Computed values

MACE-MPA-0 (machine-learned potential) run on CaHf2O5 (Cmcm), ε_biax = -1.5% in the (001) plane finished: strain energy per atom = 5.772 meV per atom, half-trace of the in-plane stress tensor (compression negative) = -4.139 GPa
PET-OMAD-S (machine-learned potential) run on Cd4SSe2Te (Cm) finished: lowest ω_opt(Γ) (< 0 if imaginary) = 27.94 cm^-1
PBE run on Ag2CuGe (P3m1), under an applied pressure of 5 GPa finished: volume per atom = 15.8 Å³/atom
WC run on Ba2HfZrO6 (P4/mmm) finished: calculated VBM–CBM gap = 3.22 eV